First-principles data

We ran DD-RSH-CAM on S on O's site in Nb2P4O15 (P21) (site 2a at 0.16 0.21 0.32) (remark: further charges may be stable) and found that its transition level (+4/+3) above Ev is 2.08 eV, its transition level (+4/+3) below Ec is 5.82 eV, its triple donor level (+3/+2) above Ev is 3.17 eV, its triple donor level (+3/+2) below Ec is 4.73 eV, its double donor level (+2/+1) above Ev is 4.16 eV and its double donor level (+2/+1) below Ec is 3.74 eV.